formula & system & method & remark & depth of the bulk valence band maximum below the vacuum level of the positive polar face [eV] & bulk-referenced ionization potential of the negatively polarized surface [eV] \\
\hline
polar o-phase (Pca21) HfO$_2$ (101) film with 8 layers of metal ions and vacuum on both sides & c as the polar axis, biaxial strain of -1.5%, OH⁻/H⁺ adsorbed on the positive/negative polar surfaces, 1 each per 35 Å² & r2SCAN+rVV10 & the same calculation in HSE06 missed its lab check; sensitive to the arrangement of H; the k-mesh can miss a band edge & 6.39 & 6.27 \\
polar o-phase (Pca21) ZrO$_2$ (001) film with 3 layers of metal ions and vacuum on both sides & polar c axis, OH⁻ groups added to the positive face and H⁺ ions to the negative face, 1 of each per 27 Å² surface cell & r2SCAN+rVV10 & the same calculation in HSE06 missed its lab check; sensitive to the arrangement of H; the k-mesh can miss a band edge & 6.88 & 7.13 \\